Calculated properties

We ran Boltzmann equation in the hybrid HSE06, with W's mass set to 140 on ZnMn2WN4 in #82 (temperature: 300, mass of: W, mass: 140.0) (remark: without scattering by spins) and found that its lattice thermal conductivity along the b axis at 300 K from the Boltzmann transport equation in HSE06 with the atomic mass of one element changed is 33.49 W m-1 K-1 and its κ_lat,c (300 K, BTE, HSE06, mass substitution on one element) is 31.79 W m-1 K-1.
When CuBeO2 in P42/mmc (temperature: 300, mass of: Be, mass: 27.0) is calculated with Boltzmann equation in the hybrid HSE06, with Be's mass set to 27 (remark: without scattering by spins), the lattice thermal conductivity along the b axis at 300 K from the Boltzmann transport equation in HSE06 with the atomic mass of one element changed is 70.31 W m-1 K-1 and the κ_lat,c (300 K, BTE, HSE06, mass substitution on one element) is 38.34 W m-1 K-1.
We ran Boltzmann equation in the hybrid HSE06, with Pt's mass set to 55 on MnPtO4 in #10 (temperature: 300, mass of: Pt, mass: 55.0) (remark: without scattering by spins) and found that its lattice thermal conductivity along the b axis at 300 K from the Boltzmann transport equation in HSE06 with the atomic mass of one element changed is 63.51 W m-1 K-1 and its κ_lat,c (300 K, BTE, HSE06, mass substitution on one element) is 32.50 W m-1 K-1.